[HSE06 on r2SCAN geometries] non-crystalline Ga-Zn oxide of metal composition Ga:Zn = 1:1, O atom (bonded to 2 Ga and 1 Zn; 3.27 Å from the defect) at an O vacancy holding two H (charge 0; as two H on metals; the missing O was bonded to 2 Ga and 1 Zn; nearest metals Ga at 1.8 Å, Zn at 1.9 Å, Ga at 2.2 Å, Zn at 3.2 Å and Ga at 3.2 Å) (remark: such values missed their lab check; a learned potential made the glass): C_Q(¹⁷O) = 5.10 MHz
[DFT-r2SCAN] non-crystalline In-Zn oxide of metal composition In:Zn = 2:1, O atom (bonded to 3 In and 1 Zn; 3.87 Å from the defect) at interstitial H (charge -1; as H on metal; nearest metals Zn at 1.7 Å, In at 2.0 Å, Zn at 2.7 Å, In at 2.8 Å and In at 3.2 Å) (remark: such values missed their lab check; a learned potential made the glass; usually not the lowest form at this charge): C_Q(¹⁷O) = 2.09 MHz, ηQ = 0.66
[r2SCAN+rVV10//rev-vdW-DF2] elementary step cyclo[C(CH3)(SiI2)CHCHCHCH]* → cyclo[C(CH3)(SiI)CHCHCHCH]* + I* over Si-terminated PtSi(011) (lattice parameters b < a < c) (remark: not checked against measurements): ΔE_rxn (species adsorbed separately) = -0.25 eV
[ωB97M-V//ωB97X-D3(BJ)] bond cleavage in gaseous SiH3⁻ yielding SiH2⁻ and a neutral H atom (remark: not checked against measurements): D(0 K) = 3.28 eV
[LAK with a full core hole on r2SCAN geometries] amorphous-phase Ga2O3, O atom (of a hydroxyl; neighbours Ga at 1.86 Å (which has 4 O), Ga at 1.96 Å (5 O); H at 0.994 Å; 0.99 Å from the defect) at interstitial H (charge +1; as a hydroxyl; nearest metals Ga at 2.4 Å, Ga at 2.5 Å, Ga at 2.6 Å, Ga at 2.7 Å and Ga at 3.2 Å) (remark: such values missed their lab check; a learned potential made the glass): O K-edge onset energy relative to that of the same atom in the defect-free cell = 1.51 eV, centre-of-gravity shift of the O K-edge absorption spectrum with respect to the same atom in the defect-free cell = 0.98 eV
[HSE06-D3(BJ)//r2SCAN+rVV10] β-Si3N4(0001) with 6.0 Si-H and 6.0 NH per nm², reaction Si-H* + BuSH → Si-SBu* + H2 (BuSH = butanethiol), 1.50 nm² cell (remark: not checked against measurements): energy change of reaction from isolated reactants to adsorbed products = -0.84 eV, ΔEr for non-interacting reactants going to non-interacting products = -0.76 eV, reaction energy for desorption of the gaseous product = 0.08 eV
[RPBE on r2SCAN geometries] iridium (space group Fm-3m), Ca_Ir at the ISF on the (111) plane (remark: not checked against measurements): ΔE_seg (site adjacent to the fault plane, nearest position, negative = segregation favored) = -0.383 eV
[RPBE//rev-vdW-DF2] scission of surface-bound CH3NH2 into surface-bound CH3 and NH2 on the Al/Co termination of CoAl(110) (remark: not checked against measurements): ΔE_rxn (species adsorbed separately) = -0.11 eV